Computed values

BaMgAl$_3$ (I-4m2, #119) ([100] axis strained uniaxially by +2%) was studied in optB88-vdW, where its average volume per atom equals 25.8 A^3/atom.
CaCdPH (R-3m, #166) (lattice fixed to that of CaZnPH) was studied in hybrid DFT (HSE06), where its calculated minimum vertical band gap equals 2.783 eV.